Computed values

Formula  Space group  Theory  Remark  Result
chromium silicon tritelluride  R-3  DFT (LDA)  doubtful: it includes the strain energy of another functional's geometry  heat of formation -0.10 eV/atom
NbV2C3  Immm  PET-MAD-S 1.6 (machine-learned potential)  -  polycrystalline shear modulus in the Voigt-Reuss-Hill approximation 144.4 GPa; E_VRH 363.0 GPa; highest Γ-point phonon frequency of the simulation cell 617.6 cm⁻¹; mixing enthalpy with respect to Fm-3m NbC and Fm-3m VC 31.64 meV atom⁻¹; Poisson's ratio from the Hill-averaged bulk and shear moduli 0.257; polycrystalline longitudinal elastic wave velocity vl 8.245 km s⁻¹